Task: estimate the PBE0-D3(BJ)//ωB97X-D3(BJ) result for gaseous Fe(OAc)3⁺ (triplet, cation of: tris(acetato)iron).
Answer: electronic energy of the septet relative to the triplet 0.30 eV